rev-vdW-DF2 gives gaseous Hf(C5Me5)(BH4)2Cl (from the crystal with space group P21/c, 4 formula units per primitive cell, hypothetical packing copied from the Zr analogue) a dipole moment magnitude of 5.19 D, a mean Hf-Cl bond length of 2.381 Å, a mean Hf-C bond length of 2.491 Å and a mean Hf-B bond length of 2.309 Å.

rev-vdW-DF2 predicts that PCH<sub>3</sub> adspecies on the Al termination of CuAl<sub>2</sub>(001) (theta phase) (remark: this method missed its lab check) has an E<sub>form</sub> (ref. CH<sub>4</sub>(g), PH<sub>3</sub>(g), H<sub>2</sub>(g)) of -0.82 eV.

r2SCAN+rVV10//rev-vdW-DF2 gives RuOF₃(a) → RuF₃(a) + O(a) on the Ru(0001) facet (remark: this method puts whole depositions too far uphill) an energy change of the surface reaction, each species adsorbed on its own of -0.84 eV.

rev-vdW-DF2 predicts that a single I-for-Mo substitution 5.0 Å under the terminating Si plane of tetragonal MoSi<sub>2</sub>(112) (remark: metastable, as a structure with a displaced host atom lies lower) has a h_I above the clean-surface top atomic plane of -4.41 Å, an I displacement from the ideal lattice site of 0.63 Å, a nearest I–Si separation of 2.66 Å, a nearest I–Mo separation of 2.81 Å, a q<sub>Bader</sub>(I) of -0.31 e and a largest shift in a host atom's position of 1.11 Å.